First-principles data

- amorphous SiO2 with 4.1 OH/nm², reaction O-[C5H13O2Si]* + Hf(MeCp)2Me(OMe) → O-Hf(MeCp)2(OMe)* + [C5H13O2Si]Me (Hf(MeCp)2Me(OMe) = methoxo(methyl)bis(methylcyclopentadienyl)hafnium) at a full inhibitor layer of trimethoxy(propyl)silane (bound by Si(nPr)(OMe)3 + H* → SiC5H13O2* + CH4O; 2.8 per nm²), surface cell area 1.45 nm²: optB88-vdW//r²SCAN+rVV10 (remark: not checked against measurements; from a constrained structure, not a true saddle; one patch of a glass that a learned potential made; the slab has a lower form) transition-state energy relative to the separated reactants 2.92 eV, energy barrier with respect to the adsorbed state 3.92 eV